Calculated properties

1. Al3Ru2 (space group I4/mmm), Sb diffusing by the vacancy mechanism, substitutional on the Al site, paired with V_Al: RPBE on r2SCAN geometries (remark: the same calculation in r2SCAN missed its lab check; an upper bound) Ea for diffusion at constant cv 0.86 eV
2. TaN (space group P-62m), Ru migration by the vacancy mechanism, on Ta's site, paired with a vacancy of Ta: RPBE on r2SCAN geometries (remark: the same calculation in r2SCAN missed its lab check; may not be converged with the cell's size) Ea for diffusion at constant cv 3.18 eV
3. AlRu (space group Pm-3m), Re diffusing by the vacancy mechanism, substitutional on the Al site, paired with V_Al: r2SCAN (remark: this method missed its lab check; the vacancy wasn't relaxed in its final electronic state) Ea for diffusion at constant cv 4.79 eV